Computed values

1. Co$_4$PrTh (R3m): DFT (r2SCAN) (remark: 4f moments left out) largest atomic moment 1.60 μB, magnetisation 0.00 T, size of the spin polarisation at Fermi level 0.00 %
2. Hf$_5$Se (C2/m): DFT (r2SCAN) density 12.82 g/cm³, energy above competing phases 264 meV/atom, cohesive energy 5.93 eV/atom, states at Fermi level 0.86 per eV per atom
3. MnNb$_3$O$_6$ (C2/m), neutral point defect V$_\text{O}$, O-rich chemical potentials: DFT (r2SCAN) formation energy 4.71 eV
4. MnRh$_2$Sc (P4/mmm): DFT (r2SCAN) elongation of the equilibrium shape 1, flatness of the equilibrium shape 1.04, mean surface energy of the equilibrium shape 2.034 J/m², formation energy of a 5 nm particle -0.556 eV per atom, sphericity of the equilibrium shape 0.96
5. Ba$_2$Mg$_{17}$ (R$\bar{3}$m), point defect H$_\text{i}$: DFT (r2SCAN) binding energy of one added H atom 0.32 eV, volume that one added H atom takes up -0.6 Å³, change of the cell's net moment with one H atom added 0.00 μB
6. awaruite (FeNi$_3$), (111) slab: DFT (r2SCAN) adsorption energy of whole N2 in r2SCAN -0.23 eV
7. epsilon-niobium(III) nitride: DFT (r2SCAN) formation energy -1.16 eV/atom [lab value: NbN (phase not stated): formation enthalpy -56.2 kcal/mol (298 K)]
8. Mg2NbN3 (C2/c): hybrid DFT (HSE06) volume 12.2 Å³/atom
9. double perovskite barium indium niobate: DFT (r2SCAN) density 6.70 g/cm³, energy above competing phases -61 meV/atom, cohesive energy 5.90 eV/atom
10. Mg$_2$Pd$_3$Y$_3$ (P6$_3$/mcm): DFT (r2SCAN) volume 21.8 Å³/atom
11. Ca$_{16}$Ge$_{15}$O$_{48}$Si (P$\bar{1}$), (001) slab: DFT (r2SCAN) surface energy 1.36 J/m2
12. ilmenite-type magnesium metastannate (R$\bar{3}$): r²SCAN+rVV10, averaged at 300 K mean hole mass 2.66 mₑ
13. ditantalum pentoxide (Pmmn): hybrid DFT (HSE06) formation energy -2.94 eV/atom [lab value: Ta2O5 (β, orthorhombic): formation enthalpy -2047.3 kJ/mol]
14. alumotantite (aluminum orthotantalate), point defect Ga$_\text{i}$: the study of a defect (r²SCAN, against HSE06's band edges, with one trapped carrier's self-interaction removed) defect's formation energy in mid-gap, under the growth that favours it -0.10 eV, interstitial's formation energy in mid-gap, from its element -0.10 eV, defect's formation energy in mid-gap on its cheapest site, under the growth that favours it -0.10 eV
15. cubic lead(II) titanate (Pm$\bar{3}$m): r²SCAN, over all directions electron effective mass 0.75 m_e
16. Sb3Se4 (C2/m): r²SCAN+rVV10 bulk modulus 31 GPa